Computed values

crystal, symmetry, system, theory, result
SnAg2BeSe4, #121, -, PBEsol, formation energy -0.31 eV per atom
InAgKCl6, #5, "(100) slab, 3.5 Å slab", r2SCAN+SOC, density of states within about 0.2 eV of the Fermi level 0.217 states/eV per atom
Th2N2S, #164, "(11-20) slab, 4.0 Å slab", HSE06, calculated band gap 2.39 eV
V3B3C, Cmcm, -, PBEsol, volume 8.4 Å³ per atom